DFT results

Calculations on the complex formed by a titanium dopant on a hafnium site and an yttrium dopant on a hafnium site in ordered Hf0.5Zr0.5O2 [Pc] (polar orthorhombic phase, Hf and Zr in alternate (001) planes, charge 0, spin 1/2, about C1 symmetry, nucleus: O with 2 Hf at 2.06 to 2.13 Å and 1 Zr at 2.18 Å, 2.7 Å from the atom with the most spin) with PBEsol on HSE06 geometries (remark: a lower, rearranged state exists) yield a Fermi contact hyperfine coupling a_iso of ¹⁷O of -4.87 MHz, a ¹⁷O anisotropic HFCC A_aniso (A∥ = A_iso + 2A_aniso) of -10.3 MHz, a quadrupolar coupling constant χ of oxygen-17 of 0.75 MHz and a spin-up minus spin-down electron count in the atom's Voronoi cell of 0.065 electrons. With r2SCAN on HSE06 geometries, we obtain for an interstitial platinum atom in sapphire (Al2O3) (charge +1, spin 1/2, about C1 symmetry, nucleus: O with 4 Al at 1.91 to 2.03 Å and 1 Pt at 2.31 Å, 2.31 Å from the atom with the most spin) (remark: in a test radical the isotropic part was over 25% off the all-electron value) a Fermi contact hyperfine coupling a_iso of ¹⁷O of -65.0 MHz and a ¹⁷O anisotropic HFCC A_aniso (A∥ = A_iso + 2A_aniso) of -14.3 MHz. With r2SCAN on HSE06 geometries, we obtain for C on O's site next to Si on Zr's site in monoclinic ZrO2 [P21/c] (charge +1, spin 1/2, on the O site with 4 Zr at a mean 2.21 Å, about C1 symmetry, nucleus: O with 3 Zr at 2.06 to 2.18 Å, 2.86 Å from the atom with the most spin) (remark: this charge is never the stable one; in a test radical the isotropic part was over 25% off the all-electron value) a Fermi contact hyperfine coupling a_iso of ¹⁷O of -7.28 MHz and a ¹⁷O anisotropic HFCC A_aniso (A∥ = A_iso + 2A_aniso) of -1.68 MHz. With HSE06 hybrid DFT, we obtain for the complex formed by a tungsten dopant on a hafnium site and the oxygen self-interstitial in monoclinic HfO2 [P2_1/c] (charge -1, spin 1/2, about C1 symmetry, nucleus: O with 1 W at 1.99 Å and 2 Hf at 2.07 to 2.14 Å, 1.99 Å from the atom with the most spin) a Fermi contact hyperfine coupling a_iso of ¹⁷O of 0.59 MHz, a ¹⁷O anisotropic HFCC A_aniso (A∥ = A_iso + 2A_aniso) of -7.13 MHz, a quadrupolar coupling constant χ of oxygen-17 of -3.46 MHz, an asymmetry of the EFG tensor of 0.56, a spin-up minus spin-down electron count in the atom's Voronoi cell of 0.047 electrons and a l = 1 component of the spin population in the atom's PAW sphere of 0.020 electrons. Calculations on the complex formed by an aluminum dopant on a silicon site and an interstitial lithium atom in quartz (SiO2) [P3_221] (charge +1, spin 1/2, about C1 symmetry, nucleus: O with 1 Si at 1.69 Å and 1 Al at 1.82 Å, with the most spin) with r2SCAN on HSE06 geometries (remark: HSE06, which gave the structure, may spread the hole too far; in a test radical the isotropic part was over 25% off the all-electron value) yield a Fermi contact hyperfine coupling a_iso of ¹⁷O of -70.5 MHz and a ¹⁷O anisotropic HFCC A_aniso (A∥ = A_iso + 2A_aniso) of -92.5 MHz. With PBEsol on HSE06 geometries, we obtain for the complex formed by a boron dopant on a silicon site and a silicon-on-hafnium antisite defect in zircon-type HfSiO4 (charge 0, spin 1/2, about C1 symmetry, nucleus: O with 2 Si at 1.67 to 1.86 Å and 1 Hf at 2.24 Å, 2.48 Å from the atom with the most spin) (remark: a lower, rearranged state exists) a Fermi contact hyperfine coupling a_iso of ¹⁷O of -11.0 MHz, a ¹⁷O anisotropic HFCC A_aniso (A∥ = A_iso + 2A_aniso) of -7.98 MHz, a quadrupolar coupling constant χ of oxygen-17 of 4.00 MHz and a spin-up minus spin-down electron count in the atom's Voronoi cell of 0.047 electrons.